DFT-PBEsol run on NiSi in Pnma, randomly placed Ge atoms on Si sites, 12.0 per 100 lattice sites, or 24% of the Si sites finished: smallest nearest-neighbour separation between germanium atoms = 2.74 Å, shortest Ge–Si distance = 2.68 Å, shortest Ge–Ni distance = 2.30 Å, smallest nearest-neighbour separation between silicon atoms = 2.62 Å, shortest Si–Ni distance = 2.24 Å, smallest nearest-neighbour separation between nickel atoms = 2.57 Å
DFT-PBEsol run on WSi2 in I4/mmm, tetragonal, Ge randomly substituted for Si, defect-to-lattice-site ratio 12.2:100, corresponding to 18% of the silicon positions finished: smallest nearest-neighbour separation between germanium atoms = 2.65 Å, shortest Ge–W distance = 2.59 Å, shortest Ge–Si distance = 2.60 Å, smallest nearest-neighbour separation between tungsten atoms = 3.17 Å, shortest W–Si distance = 2.56 Å, smallest nearest-neighbour separation between silicon atoms = 2.56 Å